Simulation summary

SOGGA run on GaInZn2Zr4 in No. 65 finished: density of states N(E) averaged over approximately EF ± 0.4 eV = 0.708 states/eV per atom
MS-B86bl run on Cu4Mg2Ca, (100)-oriented slab, ~13 Å thick, indexed on the ordered crystal's axes, outermost Cu replaced by Ag finished: calculated band-gap energy = 0.0 eV
HSE06 run on GaCr3N in No. 166, silicon substitutional on gallium, site fraction 1/7 finished: ΔE_sub = -0.4 eV
r2SCAN run on Al5NiCoRu3 in No. 99, (110) surface plane, film 4.2 angstroms in thickness finished: magnetic moment = 0.2 μB per atom
PET-OMat-S (machine-learned potential) run on Nb3CN2 in Immm finished: atomic volume = 11 Å^3/atom
HSE06 run on K2N2F in No. 12, (010) surface plane, film 5.7 angstroms in thickness finished: density of states N(E) averaged over approximately EF ± 0.2 eV = 0.361 states/eV per atom
MACE-MPA-0 (machine-learned potential) run on Mo5Ta2 in No. 166, (0001) surface plane, film 19.3 angstroms in thickness finished: surface energy = 3.1 J m⁻²
r²SCAN+SOC run on Nb2Ta4HfC7 in No. 2, neutral antisite hafnium on the niobium sublattice, simulation box of 28 atoms finished: density of states N(E) averaged over approximately EF ± 0.4 eV = 0.278 states/eV per atom
PBEsol run on TiSi2 in No. 153, cadmium substitutional on titanium, site fraction 1/9 finished: density of states N(E) averaged over approximately EF ± 0.4 eV = 0.381 states/eV per atom
PBEsol run on Ir2TaYSb2 in No. 31 finished: atomic volume = 21 Å^3/atom
AM05 run on In2Pt9W in No. 123, neutral platinum vacancy defect (site 2 of 4), pure-element reservoirs, 24-atom supercell (remark: doubtful: it includes the strain energy of another functional's geometry) finished: E_form = 1.0 eV
rev-vdW-DF2 run on PtSeO3 in No. 11 finished: compression modulus = 31 GPa